With r2SCAN+rVV10, we obtain for the reaction SiH2Cl* → SiH2* + Cl* (decomposition of an adsorbed fragment; the group's Cl moves to a surface Si atom that is three or more bonds from its site, and its Si atom bonds to a surface Si atom that is two bonds from its site) at the two atoms of one dimer (Si-SiH2Cl and Si-Cl) on otherwise clean Si(001)-2×1 at ε∥ = −3.0% (in-plane supercell area 2.22 nm²) (remark: a state with two lone dangling bonds may have a lower, spin-polarized form) a zero-point correction to the reaction energy of 0.01 eV. Calculations on the reaction Cl* + H* → HCl(g) (recombinative desorption) at the two atoms of one dimer (Ge-Cl and Si-H) on otherwise adsorbate-free Ge(001)-(2×1) (in-plane supercell area 2.56 nm²) with r2SCAN+rVV10 yield a zero-point correction to the reaction energy (to the separated products) of -0.07 eV. With r2SCAN+rVV10, we obtain for the etch step (*N)SiF3 + H2O(g) → *NH + SiF3(OH)(g) (H2O breaking the last Si-N back bond; once the site has reacted with 2 HF; the site also has a dative bond to *NH2) on a-Si3N4 with 4.3 NH2/nm² and 4.3 NH/nm² (reacting Si initially bonded to three F (1.61, 1.61, 1.63 Å) and two N (1.73, 2.15 Å), breaking the 1.73 Å bond, cell area 1.16 nm²) (remark: its edge-sharing tetrahedra may be unusually reactive; one patch of a glass that a learned potential made; one site of one small amorphous model; the surface is metastable, as it has a lower form) a zero-point correction to the reaction energy (from the separated reactants to the separated products) of 0.03 eV.